DFT results

According to DFT (PBEsol), SrPt4Ga2 [P42/mnm] has an elastic constant C$_{33}$ of 255.0 GPa, an elastic constant C$_{44}$ of 68.08 GPa, a VRH Poisson's ratio of 0.331, a longitudinal acoustic velocity (polycrystalline average) of 4.187 km s⁻¹, a transverse sound velocity v$_{t}$ of the polycrystalline aggregate of 2.106 km s⁻¹ and a Debye characteristic temperature from elastic data of 271.3 K.

According to DFT (PBEsol), ordered IrIn$_{0.2}$Ga$_{0.8}$ [P4/mmm] has an elastic constant C$_{33}$ of 311.5 GPa, an elastic constant C$_{44}$ of 71.90 GPa, a VRH Poisson's ratio of 0.347, a longitudinal acoustic velocity (polycrystalline average) of 4.620 km s⁻¹, a transverse sound velocity v$_{t}$ of the polycrystalline aggregate of 2.236 km s⁻¹ and a Debye characteristic temperature from elastic data of 308.0 K.